formula & symmetry & case & functional & result \\
\hline
Ag$_{2}$CdSnS$_{4}$ & No. 6 & uniaxial [100] strain of +1.5% & PET-OMat-S (machine-learned potential) & energy relative to the unstrained cell 0.941 meV/atom; uniaxial stress, positive in tension 0.810 GPa \\
zircon LuVO$_{4}$ & - & +1.6% biaxial strain parallel to (001) & r2SCAN+rVV10 & energy relative to the unstrained cell 5.546 meV/atom; mean in-plane stress, positive in tension 4.248 GPa \\
AlB$_{3}$N$_{4}$ & No. 115 & uniaxial [110] strain of +1.5% & PBEsol & energy relative to the unstrained cell 2.040 meV/atom; uniaxial stress, positive in tension 7.027 GPa \\
AgCu$_{5}$ & No. 123 & uniaxial [110] strain of +0.75% & EAM (force field) & energy relative to the unstrained cell 0.188 meV/atom; uniaxial stress, positive in tension 0.640 GPa \\
MgZnO2 & P3m1 & -1% biaxial strain in the (0001) plane & PBEsol & energy relative to the unstrained cell 1.777 meV/atom; mean in-plane stress, positive in tension -2.067 GPa \\
Hg$_{2}$Zn$_{2}$Se$_{3}$Te & No. 8 & -2.4% biaxial strain parallel to (001) & PBEsol & energy relative to the unstrained cell 6.789 meV/atom; mean in-plane stress, positive in tension -1.702 GPa \\
PtSeSO$_{8}$ & No. 8 & biaxially strained by +1.6% in the (010) plane, cell otherwise fixed & PET-OMat-S+D3(BJ) (machine-learned potential) & energy relative to the unstrained cell 1.414 meV/atom; mean in-plane stress, positive in tension 0.969 GPa \\
BaCaAg$_{2}$Sn$_{2}$ & No. 44 & -1.5% biaxial strain parallel to (100) & MACE-MPA-0 (machine-learned potential) & energy relative to the unstrained cell 2.186 meV/atom; mean in-plane stress, positive in tension -0.816 GPa \\
cubic CsK$_{2}$Sb & - & -1% biaxial strain parallel to (001) & AM05 & energy relative to the unstrained cell 0.572 meV/atom; mean in-plane stress, positive in tension -0.214 GPa \\
Cd$_{2}$Zn$_{3}$S$_{2}$Se$_{3}$ & No. 160 & +2% biaxial strain parallel to (11-20) & PBEsol & energy relative to the unstrained cell 6.242 meV/atom; mean in-plane stress, positive in tension 2.137 GPa \\
2H-WSe$_{2}$ & No. 194 & +3.6% shear, axes [11-20] and [0001] & LDA & energy relative to the unstrained cell 1.631 meV/atom; shear stress 0.719 GPa \\
Ag$_{5}$Sn & No. 5 & -2% biaxial strain parallel to (100) & PET-MAD-S 1.6 (machine-learned potential) & energy relative to the unstrained cell 5.061 meV/atom; mean in-plane stress, positive in tension -2.279 GPa \\
full-Heusler NbFe$_{2}$Al & No. 225 & biaxially strained by +2% in the (110) plane, cell otherwise fixed & SevenNet-l3i5 (machine-learned potential) & energy relative to the unstrained cell 16.47 meV/atom; mean in-plane stress, positive in tension 9.549 GPa \\
Sn3GeSi6 & R3m & +3.38% shear strain between [0001] and [11-20] & GFN1-xTB (tight binding) & energy relative to the unstrained cell 2.105 meV/atom; shear stress 0.804 GPa \\
ordered PbSe$_{0.8}$Te$_{0.2}$ & No. 166 & -2% biaxial strain parallel to (0001) & SevenNet-0 (machine-learned potential) & energy relative to the unstrained cell 3.595 meV/atom; mean in-plane stress, positive in tension -0.940 GPa \\
Hf$_{2}$TiZr$_{6}$Ag$_{3}$ & No. 65 & -1.5% biaxial strain parallel to (001) & SevenNet-l3i5 (machine-learned potential) & energy relative to the unstrained cell 1.275 meV/atom; mean in-plane stress, positive in tension -0.665 GPa \\